Simulation summary

Compound & Symmetry & System & Functional & Result \\
\hline
monoclinic Sr3SbBr3 & P21/m & - & r2SCAN & average volume per atom 38.2 Å3/atom \\
thenardite-type Cd2SiO4 & - & - & r2SCAN & calculated density 6.01 g/cm3; energy above the convex hull of competing phases -13 meV/atom; atomization energy per atom 4.67 eV atom⁻¹ \\
tetragonal BaRu2Zn9 & I41/amd & - & r2SCANh & total magnetic moment per atom 0.00 μB per atom \\
tetragonal K4LiMg2GaAs4 & I-42m & - & r2SCAN+rVV10 & calculated density 3.16 g/cm3; energy above the convex hull of competing phases 9 meV/atom; atomization energy per atom 2.80 eV atom⁻¹ \\
cubic ScZrPd2 & Fm-3m & - & r2SCAN & compression modulus 133 GPa \\
Ca2TaO4 & Pbca & (010) surface & r2SCAN & γ_surf 0.57 J/m2 \\
monoclinic Li2Ni2InO5 & C2/m & - & r2SCAN & maximum local magnetic moment 1.33 μ_B; Js 0.37 T; magnitude of the spin polarisation P at the Fermi energy 100 %; ferromagnetic stabilization energy relative to the lowest competing magnetic order 4 meV per magnetic atom \\
rhombohedral Ru3Be & R-3m & (0001) face & learned potential, on a structure that it relaxed and DFT didn't & adsorption energy of CO predicted by a machine-learned interatomic potential on its own optimized structure, with no DFT optimization -1.68 eV \\
tetragonal K2Zn7Sn2As8 & P42/nmc & - & r2SCAN+rVV10 & modulus of rigidity (G) 28 GPa; modulus of elasticity 71 GPa \\
cubic La3BiS3 & P213 & - & G0W0 from r2SCAN (with r2SCAN's spin-orbit coupling added) & smallest direct bandgap in single-shot GW (G₀W₀) with spin–orbit effects 1.39 eV; calculated offset of the smallest direct gap above the band gap in G0W0 with SOC 0.01 eV \\
trigonal Bi2Mg4O9 & P-3c1 & - & r2SCAN & average volume per atom 11.5 Å3/atom \\
tetragonal Be2Si3CN4 & P-4m2 & - & HSE06 & formation enthalpy -1.07 eV atom⁻¹ \\